DFT results

Calculations on the (100) facet of MgNiSi (space group P4/nmm, #129) (3.8 Å film) with WC (remark: doubtful) yield an electron work function of 4.05 eV. With DFT-r2SCAN, we obtain for the (11-20) surface of TiS (space group P63/mmc) (4.8 Å film) an electron work function of 3.72 eV. With DFT-HSE06, we obtain for the (101) facet of Zr₅AlPb₂ (space group I4/mcm, #140) (12.3 Å film) an electron work function of 3.57 eV. Calculations on the (100) facet of BaPtGe₃ (space group I4mm, #107) (4.6 Å film) with r2SCAN+SOC yield an electron work function of 3.66 eV. With HSEsol, we obtain for the (10-10) surface of Zr6Ga2Al (space group P-62m) (6.5 Å film) an electron work function of 3.54 eV. With DFT-r2SCAN, we obtain for a (0001)-oriented slab of Au₂In₃ (about 13 Å thick) an electron work function of 3.86 eV. With DFT-HSE06, we obtain for a (100)-oriented slab of YPd₂Si₂ (about 8 Å thick, with Au for the outermost Pd) an electron work function of 4.46 eV. Calculations on the (100) facet of Ni₃Ge (space group I4/mmm, #139) (5.4 Å film) with SCAN+rVV10 yield an electron work function of 4.93 eV. With DFT-PBEsol, we obtain for the (110) facet of Ti₂FeIr (space group P4/mmm, #123) (8.4 Å film) an electron work function of 4.50 eV. With DFT-HSE06, we obtain for the (112̄0) facet of TiMoC (space group R3m, #160) (6.0 Å film) an electron work function of 3.33 eV. With DFT-PBEsol, we obtain for the (110) facet of Y₂Sc₃ (space group I4/mmm, #139) (7.1 Å film) an electron work function of 3.04 eV. With DFT-HSE06, we obtain for the (001) facet of FeAlGe (space group P4/nmm, #129) (5.5 Å film) an electron work function of 3.96 eV. With DFT-PBEsol, we obtain for the (110) facet of LaYGa₂ (space group P4/mmm, #123) (15.3 Å film) an electron work function of 3.20 eV. Calculations on the (112̄0) facet of IrB₃ (space group P6₃/mmc, #194) (5.8 Å film) with DFT-r2SCAN yield an electron work function of 5.54 eV. Calculations on the (11-20) surface of ZrAgAl (space group P63/mmc) (9.1 Å film) with DFT-r2SCAN yield an electron work function of 4.35 eV. Calculations on the (110) facet of V₂Pt₃ (space group I4/mmm, #139) (3.8 Å film) with DFT-r2SCAN yield an electron work function of 4.90 eV. With DFT-HSE06, we obtain for a (101)-oriented slab of V₆Ga₂C (about 9 Å thick (on the ordered crystal's own axes), with Ta for the outermost V) an electron work function of 3.97 eV. Calculations on the (001) facet of V₃WCr (space group C2/m, #12) (17.5 Å film) with N12 yield an electron work function of 3.47 eV. Calculations on the (101̄1) facet of Pt₃Zn₂ (space group R3̄m, #166) (9.7 Å film) with DFT (LDA) yield an electron work function of 4.76 eV. With HSEsol, we obtain for the (101) facet of Y₅PtZn₄ (space group P4/mmm, #123) (10.4 Å film) an electron work function of 3.38 eV. Calculations on the (010) facet of MnIr₂Ni₆ (space group P1̄, #2) (8.5 Å film) with DFT-HSE06 (remark: not the ground state) yield an electron work function of 4.49 eV. With r2SCAN+SOC, we obtain for the (100) surface of YCu2Si2 (space group I4/mmm) (5.9 Å film) an electron work function of 4.23 eV. Calculations on the (110) facet of TiTa₂NbC₄ (space group P4/mmm, #123) (6.6 Å film) with r2SCAN+SOC yield an electron work function of 3.46 eV. With DFT-PBEsol, we obtain for the (100) facet of B19 TiPd (space group Pmma, #51) (9.1 Å film) an electron work function of 4.30 eV.